Computed values

According to r2SCAN+rVV10, one Mo adatom on freestanding perfect h-BN monolayer with the in-plane lattice expanded by 2% biaxially (at the transition state for passing through) has a vertical distance from the sheet midplane of 0.64 Å, an atoms-in-molecules (AIM) charge on Mo of 1.02 e, a Hirshfeld spin population of Mo, N↑ − N↓ of 0.07 μ_B, a total magnetisation of 0 μ_B, a shortest Mo-N distance of 1.94 Å and a shortest Mo-B distance of 1.98 Å. At the r2SCAN+rVV10 level, one W atom on free-standing monolayer h-BN with a single B vacancy, at 6% biaxial tension (at the transition state for passing through) shows a vertical distance from the sheet midplane of 0.00 Å, an atoms-in-molecules (AIM) charge on W of 1.53 e, a Hirshfeld spin population of W, N↑ − N↓ of 0.70 μ_B, a total magnetisation of 1 μ_B, a shortest W-N distance of 1.90 Å and an energy cost of deforming the sheet of 0.55 eV. At the r2SCAN+rVV10 level, one Sr atom on free-standing pristine hexagonal bilayer SiO2 (at the transition state for passing through) shows a vertical distance from the sheet midplane of 0.00 Å, an atoms-in-molecules (AIM) charge on Sr of 1.28 e, a Hirshfeld spin population of Sr, N↑ − N↓ of 0.24 μ_B, a total magnetisation of 0 μ_B, a shortest Sr-O distance of 2.88 Å and a shortest Sr-Si distance of 3.46 Å. According to r2SCAN+rVV10, one Ni atom on free-standing monolayer h-BN with a six-atom hole (one ring) whose 6 rim atoms each carry one H (where it lands) (remark: this method missed its lab check; the atom pulls one of the sheet's from its place) has a vertical distance from the sheet midplane of 0.68 Å. According to r2SCAN+rVV10, single scandium adatom on suspended monolayer MoTe2 (1H polytype) without defects (at the transition state for passing through) has a vertical distance from the sheet midplane of 2.31 Å, an atoms-in-molecules (AIM) charge on Sc of 1.44 e, a Hirshfeld spin population of Sc, N↑ − N↓ of 0.01 μ_B, a total magnetisation of 1 μ_B, a shortest Sc-Te distance of 2.57 Å and a shortest Sc-Mo distance of 2.71 Å. At the r2SCAN+rVV10 level, one Ti atom on free-standing monolayer h-BN with a six-atom hole (one ring) (where it lands) (remark: this method missed its lab check) shows a vertical distance from the sheet midplane of 0.00 Å. At the r2SCAN+rVV10 level, one W atom on free-standing monolayer 1H-WS2 with two neighbouring empty S columns (at the transition state for passing through) shows a vertical distance from the sheet midplane of 0.45 Å, an atoms-in-molecules (AIM) charge on W of 0.82 e, a Hirshfeld spin population of W, N↑ − N↓ of 0.01 μ_B, a total magnetisation of 0 μ_B, a shortest W-S distance of 2.43 Å and a nearest-neighbor W-W distance of 2.45 Å. According to r2SCAN+rVV10, single iron adatom on suspended monolayer MoTe2 (1H polytype) without defects (at its deepest site) has a vertical distance from the sheet midplane of 0.00 Å, an atoms-in-molecules (AIM) charge on Fe of 0.18 e, a Hirshfeld spin population of Fe, N↑ − N↓ of 2.00 μ_B, a total magnetisation of 2 μ_B, a shortest Fe-Mo distance of 2.38 Å and a shortest Fe-Te distance of 2.69 Å. At the r2SCAN+rVV10 level, isolated Ni atom on substrate-free 1H-WSe2 single layer with two side-by-side through-thickness Se divacancies (where it lands) (remark: this method missed its lab check) shows a vertical distance from the sheet midplane of 1.72 Å. According to r2SCAN+rVV10, single Zn atom on freestanding monolayer 1H-MoSe2 with one Mo and its six coordinating Se atoms removed (where it lands) (remark: this method missed its lab check) has a vertical distance from the sheet midplane of 0.00 Å. At the r2SCAN+rVV10 level, one ruthenium atom on free-standing graphene with a six-atom hole (one ring) whose 6 rim atoms each carry one hydrogen atom (at the transition state for passing through) (remark: a lower path may be missing; an electronic state is unsure) shows a vertical distance from the sheet midplane of 0.77 Å, an atoms-in-molecules (AIM) charge on Ru of 0.41 e, a Hirshfeld spin population of Ru, N↑ − N↓ of 1.32 μ_B, a total magnetisation of 2 μ_B, a shortest Ru-H distance of 1.77 Å and a shortest Ru-C distance of 2.05 Å. According to r2SCAN+rVV10, one Na adatom on free-standing monolayer h-BN with a tetravacancy (one N and its three neighbours removed) whose 6 rim atoms each hold one H (where it lands) (remark: this method missed its lab check) has a vertical distance from the sheet midplane of 3.22 Å. According to r2SCAN+rVV10, a single Ti atom on unsupported pristine single-layer graphene at 4% equibiaxial tensile strain (at the transition state for passing through) has a vertical distance from the sheet midplane of 0.41 Å, an atoms-in-molecules (AIM) charge on Ti of 1.67 e, a Hirshfeld spin population of Ti, N↑ − N↓ of 0.58 μ_B, a total magnetisation of 2 μ_B, a shortest Ti-C distance of 1.94 Å and an energy cost of deforming the sheet of 11.79 eV. At the r2SCAN+rVV10 level, one Ru atom on defect-free freestanding single-layer InSe (where it lands) (remark: this method missed its lab check) shows a vertical distance from the sheet midplane of 4.09 Å. According to r2SCAN+rVV10, single Sb atom on freestanding monolayer 1H-WS2 with a V_W defect (at the transition state for passing through) has a vertical distance from the sheet midplane of 1.58 Å, an atoms-in-molecules (AIM) charge on Sb of 1.03 e, a Hirshfeld spin population of Sb, N↑ − N↓ of 0.54 μ_B, a total magnetisation of 1 μ_B, a shortest Sb-S distance of 2.40 Å and an energy cost of deforming the sheet of 1.85 eV. According to r2SCAN+rVV10, one K atom on free-standing pristine monolayer 1H-MoSe2 (where it lands) (remark: this method missed its lab check) has a vertical distance from the sheet midplane of 4.20 Å. At the r2SCAN+rVV10 level, one Cu atom on a perfect, vacancy-free 1T-HfSe2 ML sheet (freestanding) (at the transition state for passing through) shows a vertical distance from the sheet midplane of 0.41 Å, an atoms-in-molecules (AIM) charge on Cu of 0.14 e, a shortest Cu-Se distance of 2.24 Å, a shortest Cu-Hf distance of 2.49 Å and an energy cost of deforming the sheet of 2.11 eV. According to r2SCAN+rVV10, single Rh atom on freestanding monolayer 1H-MoTe2 with a V_Mo defect (at its deepest site) has a vertical distance from the sheet midplane of 0.00 Å, an atoms-in-molecules (AIM) charge on Rh of -0.25 e, a Hirshfeld spin population of Rh, N↑ − N↓ of 0.12 μ_B, a total magnetisation of 1 μ_B and a shortest Rh-Te distance of 2.61 Å. At the r2SCAN+rVV10 level, single yttrium adatom on suspended monolayer MoS2 (1H polytype) without defects (where it lands) (remark: this method missed its lab check) shows a vertical distance from the sheet midplane of 2.96 Å. According to r2SCAN+rVV10, isolated Ag atom on substrate-free 1H-MoSe2 single layer with two side-by-side through-thickness Se divacancies (where it lands) (remark: this method missed its lab check) has a vertical distance from the sheet midplane of 2.23 Å. According to r2SCAN+rVV10, one cobalt atom on free-standing graphene with a six-atom hole (one ring) whose 6 rim atoms each carry one hydrogen atom (at the transition state for passing through) has a vertical distance from the sheet midplane of 0.33 Å, an atoms-in-molecules (AIM) charge on Co of 0.53 e, a Hirshfeld spin population of Co, N↑ − N↓ of 1.54 μ_B, a total magnetisation of 1 μ_B, a shortest Co-H distance of 1.74 Å and a shortest Co-C distance of 1.90 Å. According to r2SCAN+rVV10, one Fe atom on free-standing monolayer h-BN with a four-atom hole (one N and its three neighbours) whose 6 rim atoms are replaced by O (where it lands) (remark: this method missed its lab check) has a vertical distance from the sheet midplane of 1.56 Å. At the r2SCAN+rVV10 level, single Cu atom on free-standing ML 1H-WS2 with one empty S column (at the transition state for passing through) shows a vertical distance from the sheet midplane of 0.00 Å, an atoms-in-molecules (AIM) charge on Cu of -0.61 e, a Hirshfeld spin population of Cu, N↑ − N↓ of 0.04 μ_B, a total magnetisation of 1 μ_B, a shortest Cu-W distance of 2.17 Å and an energy cost of deforming the sheet of 4.14 eV. According to r2SCAN+rVV10, lone sodium atom on a free-standing one-layer 1T-SnS2 membrane with two S vacancies, one in each face and as near each other as possible (where it lands) (remark: this method missed its lab check) has a vertical distance from the sheet midplane of 3.02 Å. According to r2SCAN+rVV10, one Cu adatom on freestanding perfect h-BN monolayer with the in-plane lattice expanded by 4% biaxially (at the transition state for passing through) has a vertical distance from the sheet midplane of 0.95 Å, an atoms-in-molecules (AIM) charge on Cu of 0.60 e, a Hirshfeld spin population of Cu, N↑ − N↓ of 0.08 μ_B, a total magnetisation of 1 μ_B, a shortest Cu-N distance of 1.88 Å and a shortest Cu-B distance of 1.93 Å. At the r2SCAN+rVV10 level, isolated Re atom on substrate-free 1H-MoS2 single layer with two side-by-side through-thickness S divacancies (where it lands) (remark: this method missed its lab check) shows a vertical distance from the sheet midplane of 1.31 Å. According to r2SCAN+rVV10, lone yttrium atom on a free-standing one-layer 1T-SnS2 membrane with two S vacancies, one in each face and as near each other as possible (where it lands) (remark: this method missed its lab check) has a vertical distance from the sheet midplane of 1.81 Å. According to r2SCAN+rVV10, single Au adatom on free-standing pristine graphene (where it lands) (remark: this method missed its lab check) has a vertical distance from the sheet midplane of 2.42 Å. At the r2SCAN+rVV10 level, one Pd atom on free-standing pristine monolayer 1H-WSe2, at 4% biaxial tension (at the transition state for passing through) shows a vertical distance from the sheet midplane of 0.79 Å, an atoms-in-molecules (AIM) charge on Pd of -0.17 e, a Hirshfeld spin population of Pd, N↑ − N↓ of 0.02 μ_B, a total magnetisation of 0 μ_B, a shortest Pd-Se distance of 2.40 Å and a shortest Pd-W distance of 2.52 Å. At the r2SCAN+rVV10 level, one Pt atom on free-standing monolayer 1H-MoS2 with two S vacancies, one in each face and as close as they can be (where it lands) (remark: this method missed its lab check) shows a vertical distance from the sheet midplane of 1.97 Å. At the r2SCAN+rVV10 level, one Sb atom on free-standing graphene with a six-atom hole (one ring) whose 6 rim atoms each carry one F (at the transition state for passing through) (remark: the highest hop lies on one face, not in the crossing) shows a vertical distance from the sheet midplane of 2.22 Å, an atoms-in-molecules (AIM) charge on Sb of 0.75 e, a Hirshfeld spin population of Sb, N↑ − N↓ of 0.36 μ_B, a total magnetisation of 1 μ_B, a shortest Sb-F distance of 2.13 Å and a shortest Sb-C distance of 2.27 Å. At the r2SCAN+rVV10 level, free-standing defect-free H-phase WSe2 monolayer with one Ru adatom, at 4% biaxial tensile strain (where it lands) (remark: this method missed its lab check) shows a vertical distance from the sheet midplane of 2.68 Å.